formula & case & method & remark & result \\
\hline
atomic C adsorbed on Ir(111) precovered with 3.9 O per nm² & 1.03 nm² cell & RPBE//rev-vdW-DF2 & the same calculation in rev-vdW-DF2 missed its lab check on clean surfaces & formation energy (against CH4(g) and H2(g)) 2.10 eV; change in adsorption energy from the clean surface (positive if weaker) 0.36 eV \\
Ti(CH3NCH2)(N(CH3)2) adsorbed on N/Ti-terminated TiN(100) & - & rev-vdW-DF2 & this method missed its lab check & formation energy (against Ti(s), CH4(g), NH3(g) and H2(g)) 2.15 eV \\
AlH(acac) adsorbed on Al-terminated RuAl(100) & acac: acetylacetonate & optB88-vdW//rev-vdW-DF2 & the same calculation in rev-vdW-DF2 missed its lab check & formation energy (against Al(s), CH4(g), H2O(g) and H2(g)) 1.33 eV \\
CH₃CHC(CH)CHCHCH* on Si-terminated CoSi₂(111) & - & r²SCAN+rVV10//rev-vdW-DF2 & the same calculation in rev-vdW-DF2 missed its lab check & formation energy (against CH4(g) and H2(g)) 7.40 eV \\
hydrogen interstitial close to the amorphous Al₂O₃/amorphous InGaZn₄O₇ interface & 1.5 Å from interface 2 in a-Al₂O₃, bonded to 1 O for q = +1 and to 2 In for q = -1, E_F at the VBM of a-InGaZn₄O₇, relative to H₂ molecules & r²SCAN & one site in one model; its depth differs with its charge; not checked against measurements & formation energy (charge -1) 2.98 eV \\
chlorine interstitial (Cl_i) in a-In-Ga-Zn-O with In:Ga:Zn = 1:1:2 & at a site where it rests at charge -1 as a chloride ion, with Cl bonded to In at 2.59 Å, Zn at 2.71 Å, In at 2.90 Å, Fermi level at the conduction band minimum, against ½Cl2 & HSE & a learned potential made the glass; not checked against measurements; one site in one model & formation energy (charge -1) -1.23 eV \\
interstitial N₂ in an amorphous In–Ga–Zn oxide with atomic ratio In:Ga:Zn = 1:4:1 & site next to a void, relaxing at q = 0 to an N₂ molecule with no N–metal bonds, Fermi level at the CBM, referenced to gas-phase N₂ & HSE & a learned potential made the glass; not checked against measurements; without dispersion; one site in one model & formation energy (charge 0) 1.67 eV \\
CC(C)NH2 adsorbed on Co(0001) & - & rev-vdW-DF2 & this method missed its lab check & formation energy (against CH4(g), NH3(g) and H2(g)) 4.23 eV \\
an interstitial O2 molecule in amorphous In-Ga-Zn oxide (In:Ga:Zn = 10:1:1) & at a site beside a void where it rests at charge 0 as a triplet O2 molecule, with O bonded to Zn at 2.49 Å, and O bonded to no metal, Fermi level at the conduction band minimum, against O2 gas & HSE06 (relaxed in HSE06) & a learned potential made the glass; not checked against measurements, and a related check on crystals missed; without dispersion; one site in one model; includes a lasting rearrangement of the glass & formation energy (charge -1) 0.80 eV; formation energy (charge -2) -0.10 eV \\
CH₃N(CH₃)CH₂CHN(CH₃)CH₃ adsorbed on the Ni(111) surface & - & optB88-vdW//rev-vdW-DF2 & the same calculation in rev-vdW-DF2 missed its lab check & formation energy (against CH4(g), NH3(g) and H2(g)) 4.31 eV \\
CHNH₂ adsorbate on the Al/Co-terminated CoAl(110) facet & - & RPBE//rev-vdW-DF2 & the same calculation in rev-vdW-DF2 missed its lab check; some starts fell apart, so it may be short-lived & formation energy (against CH4(g), NH3(g) and H2(g)) 1.71 eV \\
MoBr adsorbed on (112)-oriented, Si-terminated tetragonal MoSi₂ after prior adsorption of 12.1 O atoms/nm² & 1.24 nm² surface supercell & rev-vdW-DF2 & this method missed its lab check on clean surfaces; the surface itself rearranges; the layer rearranges into a higher form than its reference, and a lower one may exist; the layer has a lower arrangement that the search missed; may include a further rebuilding of the surface & formation energy (against Mo(s), HBr(g) and H2(g)) 0.07 eV; change in adsorption energy from the clean surface (positive if weaker) 1.62 eV \\
SiH₃ adsorbed on the Mo(110) surface precovered with 4.5 × 10^14 N(CH₃)₂/cm² & 1.12 nm² surface supercell & r²SCAN+rVV10//rev-vdW-DF2 & the same calculation in rev-vdW-DF2 missed its lab check on clean surfaces; the layer rearranges into a higher form than its reference, and a lower one may exist & formation energy (against SiH4(g) and H2(g)) -1.76 eV; change in adsorption energy from the clean surface (positive if weaker) 0.61 eV \\
Ru(CH3NC(CH3)NCH2)(Me-amd) adsorbed on Ru(0001) & Me-amd: N,N'-dimethylacetamidinate & r²SCAN+rVV10//rev-vdW-DF2 & the same calculation in rev-vdW-DF2 missed its lab check & formation energy (against Ru(s), CH4(g), NH3(g) and H2(g)) 7.54 eV \\
oxygen interstitial (O_i) in a-In-Ga-Zn-O with In:Ga:Zn = 2:1:1 & at a site where it rests at charge 0 as a peroxide ion, with O bonded to In at 2.25 Å, In at 2.34 Å, and O bonded to In at 2.23 Å, In at 2.29 Å, In at 2.30 Å, Fermi level at the conduction band minimum, against ½O2 & DD-PBE0 & a learned potential made the glass; not checked against measurements, and a related check on crystals missed; one site in one model & formation energy (charge 0) 0.79 eV; formation energy (charge -2) -1.34 eV \\
interstitial H atom near the interface of a Si₃N₄ layer on Si(001) & 4.3 Å into the amorphous Si3N4 from interface 2, bonded to 1 N at charge +1, bonded to 1 Si at charge -1, Fermi level at the VBM of Si, against H2 molecules & HISS & one site in one model; not checked against measurements & formation energy (charge +1) -0.73 eV; formation energy (charge 0) 2.41 eV; formation energy (charge -1) 1.79 eV \\
CH₃N(CH₂)CH₃ adsorbed on the W(110) surface & - & rev-vdW-DF2 & this method missed its lab check & formation energy (against CH4(g), NH3(g) and H2(g)) 1.28 eV \\
substitutional Cl at the O site in amorphous Ga₂O₃ & at an O site with original Ga–O bond lengths of 1.79, 1.86 and 1.98 Å, E_F at the CBM, referenced to ½Cl₂ and ½O₂ & HSE & a learned potential made the glass; not checked against measurements; one site in one model & formation energy (charge +1) 3.65 eV \\
CHCHCO adsorbed on the Rh(111) surface & - & RPBE//rev-vdW-DF2 & the same calculation in rev-vdW-DF2 missed its lab check & formation energy (against CH4(g), H2O(g) and H2(g)) 4.66 eV \\
CH₂CN adsorbate on Ni-terminated δ-Ni₂Si(100) (lattice axes b < a < c) & - & rev-vdW-DF2 & this method missed its lab check & formation energy (against CH4(g), NH3(g) and H2(g)) 2.59 eV \\
CH₂N adsorbate on the Al/Ni-terminated NiAl(110) facet & - & RPBE//rev-vdW-DF2 & the same calculation in rev-vdW-DF2 missed its lab check & formation energy (against CH4(g), NH3(g) and H2(g)) 2.02 eV \\
O₂ as a molecular interstitial in a low-density model of amorphous InGaZnO₄ at 5.24 g/cm³ & E_F at the conduction band minimum, O₂ gas reservoir, average for sites adjoining voids & HISS & a learned potential made the glass; not checked against measurements, and a related check on crystals missed; without dispersion & formation energy (charge 0) 0.08 eV; formation energy (charge -1) -0.66 eV; formation energy (charge -2) -1.36 eV \\
surface-bound SiH₂F on silicon-terminated tetragonal WSi₂(112) & - & r²SCAN+rVV10//rev-vdW-DF2 & the same calculation in rev-vdW-DF2 missed its lab check; some starts fell apart, so it may be short-lived & formation energy (against HF(g), SiH4(g) and H2(g)) -2.06 eV \\
CCCC* on Al-terminated Al₃Ta(110) & - & optB88-vdW//rev-vdW-DF2 & the same calculation in rev-vdW-DF2 missed its lab check & formation energy (against CH4(g) and H2(g)) 7.38 eV \\